We ran HSE06 on r2SCAN geometries on a Zn atom (bonded to 4 O; 3.06 Å from the defect) at interstitial H (charge -1; as H on metal; nearest metals Zn at 1.6 Å, Zn at 2.6 Å, Ga at 2.7 Å, Zn at 3.1 Å and In at 3.1 Å) in a-InGaZnO4 at a low density of 5.24 g/cm³ (remark: such values missed their lab check; a learned potential made the glass; usually not the lowest form at this charge) and found that its nuclear quadrupole coupling constant C_Q of ⁶⁷Zn is -25.4 MHz.
We ran HSE06 on r2SCAN geometries on a Zn atom (bonded to 5 O at 2.01 to 2.15 Å) (the higher in coupling of 2 such) in amorphous In-Zn oxide (In:Zn = 1:3) (defect-free, quenched sample 2) (remark: such values missed their lab check; a learned potential made the glass) and found that its nuclear quadrupole coupling constant C_Q of ⁶⁷Zn is 27.1 MHz.